K1 S2 Sm1 (space group R3̄m) by r2SCAN and r2SCAN+rVV10 -> wavenumber of the highest-lying longitudinal polar phonon 298 1/cm
La2Mo2O7 (space group Pnnm) by r2SCAN+U and HSE06 -> wavenumber of the highest-lying longitudinal polar phonon 801 1/cm
Gd2 O11 Te4 (space group C2/c) by r2SCAN and HSE06 -> wavenumber of the highest-lying longitudinal polar phonon 817 1/cm
2H-molybdenum diselenide (space group P6₃/mmc) by r2SCAN and r2SCAN+rVV10 -> wavenumber of the highest-lying longitudinal polar phonon 355 1/cm
OsTe2 (space group Pnnm) by r2SCAN meta-GGA -> wavenumber of the highest-lying longitudinal polar phonon 237 1/cm
F6 Ge2 Zn1 (space group C2/c) by r2SCAN and r2SCAN+rVV10 -> wavenumber of the highest-lying longitudinal polar phonon 630 1/cm
MgTi₂O₅ (magnesium dititanate) (space group Cmc2₁) by r2SCAN meta-GGA -> wavenumber of the highest-lying longitudinal polar phonon 888 1/cm
NbCl4 (space group C2/m) by r2SCAN and r2SCAN+rVV10 -> wavenumber of the highest-lying longitudinal polar phonon 444 1/cm
Ag1 Bi2 F8 (space group C2/m) by r2SCAN and HSE06 -> wavenumber of the highest-lying longitudinal polar phonon 449 1/cm
Ba1 Mo2 O14 P3 (space group Cc) by r2SCAN+U and HSE06 -> wavenumber of the highest-lying longitudinal polar phonon 1227 1/cm
Ca11 Mn2 N10 (space group Cm) by r2SCAN and HSE06 -> wavenumber of the highest-lying longitudinal polar phonon 886 1/cm
O1 Sr1 Te1 Zn1 (space group P6₃mc) by r2SCAN meta-GGA -> wavenumber of the highest-lying longitudinal polar phonon 583 1/cm